| compound | symmetry | case | functional | remark | result |
|---|---|---|---|---|---|
| SnPbSTe | No. 11 | - | r2SCAN | - | ΔEf -0.4 eV atom⁻¹ |
| EuCdPb | P63mc | (11-20) surface, 10.0 Å film | PBEsol | - | E_surf 0.8 J m-2 |
| lanthanum phosphate | No. 180 | neutral interstitial Cu atom (Cu_i), supercell of 36 atoms | PBEsol | - | M_tot per cell 1 μ_B; highest spin moment of any atom 0.142 μ_B |
| ordered In0.4Ga0.6As0.8Sb0.2 | No. 119 | neutral interstitial Li atom (Li_i), pure-element reservoirs, 30-atom supercell | vdW-DF2 | doubtful: it includes the strain energy of another functional's geometry | formation energy 0.3 eV |
| Ba3ScSn2O9 (barium scandium tin oxide) | No. 164 | C-for-O substitution (CO) (next to 2 Sn), 1-in-18 replacement | r2SCAN | - | substitution energy E_sub 7.2 eV |
| BaSiTe3 (100) | No. 2 | thickness t = 11.3 Å | r2SCAN | - | calculated minimum vertical band gap 1.486 eV |
| Al2CuPd2Y3Mg (010) | No. 38 | thickness t = 18.5 Å | HSE06 | - | work function φ 2.8 eV |
| VGaO3 (vanadium gallium oxide) | No. 194 | - | PBEsol | - | ΔEf -2.0 eV atom⁻¹ |
| FeNi2 intermetallic | No. 164 | neutral Fe vacancy defect (VFe), supercell of 27 atoms | r2SCAN | - | average displacement of first-nearest-neighbor atoms away from the defect site -0.034 angstrom; largest atomic shift in the host crystal 0.061 angstrom |
| Ga5P2Sb3 | Imm2 | (010) surface, 10.3 Å film | PBEsol | - | CBM depth below vacuum 4.3 eV |
| GdLuO3 | Pnma | (001) surface, 11.2 Å film | HSE06 | - | CBM depth below vacuum 1.8 eV |
| HfSnPt2Se8 | P2/m | - | HSE06+SOC | - | calculated width of the largest electronic gap close to EF 0.823 eV; calculated occupied-unoccupied gap 0.823 eV |
| Y2FeAl5Ga intermetallic | No. 107 | - | PBEsol | - | DOS within ~0.4 eV of EF 0.524 states/eV per atom; magnetocrystalline anisotropy energy (positive for an easy axis) 0.001 meV atom⁻¹; MAE per unit volume (positive for easy-axis anisotropy) 0.006 MJ/m³; mixing enthalpy with respect to Fm-3m Y2FeGa6 and Fm-3m Y2FeAl6 1.415 meV atom⁻¹ |
| ScCo2ZnGe2 (scandium cobalt zinc germanide) | No. 164 | Ni-for-Co substitution (NiCo), 1-in-12 replacement | LDA | doubtful: it includes the strain energy of another functional's geometry | substitution energy E_sub -0.2 eV |
| B4PAsSb2 | No. 121 | - | HSE06 | - | calculated width of the largest electronic gap close to EF 1.351 eV; calculated occupied-unoccupied gap 1.351 eV |
| cesium magnesium bromide | No. 194 | - | PBE0 | - | calculated width of the largest electronic gap close to EF 6.015 eV; calculated occupied-unoccupied gap 6.015 eV |
| ordered Sc2Te0.25Se0.75 | No. 38 | - | PBEsol | - | DOS within ~0.4 eV of EF 0.836 states/eV per atom; mixing enthalpy with respect to I4/mmm Sc2Te and I4/mmm Sc2Se 16.27 meV atom⁻¹ |
| NaCl-type scandium phosphide | - | - | r2SCAN | - | DOS within ~0.4 eV of EF 0.104 states/eV per atom |
| MgNb2Ir2 intermetallic | No. 127 | (100) face, thickness t = 11.5 Å | r2SCAN | - | ⟨dNN⟩ 2.694 angstrom; slab thickness d between the centres of the outermost atoms 10.07 angstrom; minimum interatomic distance 2.620 angstrom |
| In5N2PAs2 | Imm2 | - | r2SCAN | - | volume per atom 22 Å^3/atom |
| manganese aluminum | No. 123 | Au-for-Al substitution (AuAl), 1-in-16 replacement | HSE06 | - | DOS within ~0.4 eV of EF 0.403 states/eV per atom; spin polarization P close to the Fermi level -40.90 %; M_tot per cell 54.75 μ_B; highest spin moment of any atom 3.685 μ_B |
| ScZrZn2 | P4/mmm | (110) surface, 4.6 Å film | BLYP | - | work function φ 2.7 eV |
| Sc2CoAl3 intermetallic | No. 194 | (10-10) face, thickness t = 13.6 Å | PBEsol | - | DOS within ~0.2 eV of EF 0.715 states/eV per atom |
| CrIr5 | - | (10-10) film, about 12 Å thick ({11-20} on the underlying hexagonal axes), with Rh for the outermost Ir | LDA | - | work function φ 4.6 eV |
| ordered LiBr0.5I0.5 | No. 8 | - | HSE06 | - | cell length a 14.36 angstrom; b 4.348 angstrom; length of lattice vector c 7.503 angstrom; mass density 3.182 g/cm^3; ⟨dNN⟩ 2.596 angstrom; β angle of the conventional unit cell 100.5 degrees |
| Ba2SrSb2 (barium strontium antimonide) | No. 164 | Bi-for-Sb substitution (BiSb), 1-in-12 replacement | PBEsol | - | substitution energy E_sub 0.3 eV |
| Co2Pt3Cu7 intermetallic | No. 65 | - | MACE-MPA-0 (machine-learned potential) | - | ΔEf 0.0 eV atom⁻¹ |
| aluminum nitride | No. 216 | Co-for-Al substitution (CoAl), 1-in-27 replacement | LDA | - | M_tot per cell 4 μ_B; highest spin moment of any atom 2.650 μ_B |
| KAuSe2 (potassium gold selenide) | No. 127 | Mg-for-Au substitution (MgAu), doped with 12.5% magnesium | r2SCAN | - | cell length a 7.774 angstrom; length of lattice vector c 3.699 angstrom; average bond length at the dopant site (4 nearest neighbors) 2.595 angstrom; change in average atomic volume 0.021 % |
| V8GaC4 (vanadium gallium carbide) | No. 2 | neutral antisite Ga on the vanadium sublattice (Ga_V) (site 1 of 4), supercell of 26 atoms | r2SCAN | - | DOS within ~0.4 eV of EF 0.625 states/eV per atom |
| MgLa3Al2 | P4/mmm | (110) surface, 5.3 Å film | PBEsol | - | E_surf 0.9 J m-2 |
| InSbTe2 (11-20) | No. 160 | thickness t = 10.7 Å | MGGAC | - | ionization potential (IP) 4.3 eV |